| Compound | System | Functional | Remark | Result |
|---|---|---|---|---|
| hydroxylated monoclinic HfO2(-111) slab carrying 2.3 bridging and 2.3 terminal OH groups per square nanometer | band of the bend of OH bonded to two Hf (the highest in wavenumber of 3 such; one mode per cell) at the reacting site before the step O-H* + O-HfCl3* → (O)2HfCl2* + HCl (earlier: HfCl4 binds at O-H and loses Cl as HCl), 1.3 nm² surface cell | rev-vdW-DF2 | not checked against measurements | IR intensity per cell from the dynamic dipole normal to the surface 0.7 km/mol |
| amorphous SiO2 with a surface OH concentration of 4.1 × 10¹⁴ cm⁻² | etch step (*O)Si(OH)3 + H2O(g) → *OH + Si(OH)4(g) (H2O breaking the last Si-O back bond, with a neighbouring group of the surface as the proton's relay; once the site has reacted with 1 H2O), starting geometry around one Si atom: Si-O bonds of 1.61, 1.62, 1.63 and 1.64 Å, in a cell of 1.45 nm² | ωB97M-V//r2SCAN+rVV10 with a CCSD(T) cluster correction | r2SCAN+rVV10 missed its lab check on barriers; a higher saddle may lie on the way; one patch of a glass that a learned potential made; one site of one small amorphous model; the surface is metastable, as it has a lower form | activation energy from the adsorbed state 1.55 eV; effective barrier including desorption, defined as the largest rise from any state to a later state 1.55 eV |